DFT results

| Formula | Space group | Theory | Conduction-band effective mass [m₀] |
|---|---|---|---|
| beta-Ge3N4 | P63/m | PBE | 0.22 |
| rhombohedral Li$_2$TaNbS$_6$ | R3 | PW91 | 0.57 |